First-principles data

compound & symmetry & case & method & relative volume change [%] \\
\hline
ScBiSbInO6 & R3 & at 6 GPa & DFT-r2SCAN & -9.775 \\
In$_5$As$_4$Sb & #160 & at 1.5 GPa & DFT-r2SCAN & -2.591 \\
HfZrMoRh & #99 & at 9 GPa & DFT-r2SCAN & -4.645 \\
HfSn2S6 & R-3 & at 1 GPa & r²SCAN+D3(BJ) & -3.250 \\
InGaN2 & R3m & at 16 GPa & DFT-r2SCAN & -8.007 \\
InAl$_3$P$_3$Bi & #156 & at 4.5 GPa & DFT-r2SCAN & -5.660 \\
CdSiP2 & I-42d & at 0.5 GPa & DFT-r2SCAN & -0.575 \\
cadmium(II) sulfide & #186 & at 1.5 GPa & DFT-PBEsol & -2.283 \\
Sc$_2$InAl$_2$N$_5$ & #166 & at 4 GPa & DFT-r2SCAN & -1.689 \\
InGa$_5$P$_3$Sb$_3$ & #156 & at 3 GPa & DFT-r2SCAN & -4.368 \\
Ga$_3$NPAs & #156 & at 15 GPa & DFT-PBEsol & -11.85 \\
MgCd$_2$S$_2$Te & #156 & at 1.5 GPa & DFT-HSE06 & -2.817 \\
MgZnO2 & P4/nmm & at 1.5 GPa & DFT-r2SCAN & -0.808 \\
Ag$_5$Al & #123 & at 1.5 GPa & DFT-r2SCAN & -1.358 \\
Li$_2$ClBr & #115 & at 0.5 GPa & DFT-r2SCAN & -2.012 \\
NbSnS$_2$Se$_2$ & #187 & at 2 GPa & r²SCAN+D3(BJ) & -4.341 \\